| Crystal | Symmetry | System | Functional | Result |
|---|---|---|---|---|
| HfSiO4 | I41/amd | interstitial H, charge -1, C2h symmetry | HSE06 at r2SCAN's lattice | mean separation of the defect's hydrogen atom from 2 neighbouring silicon atoms 1.603 Å |
| diamond cubic Si | Fd-3m | interstitial H next to interstitial O, charge +1, Cs symmetry | RPBE at r2SCAN's lattice | mean bond length d_H–Si from the defect H to its 2 nearest Si atoms (64-atom host supercell, 1×1×1 k-mesh) 1.617 Å; mean bond length d_O–Si from the defect O to its 2 nearest Si atoms (64-atom host supercell, 1×1×1 k-mesh) 1.657 Å |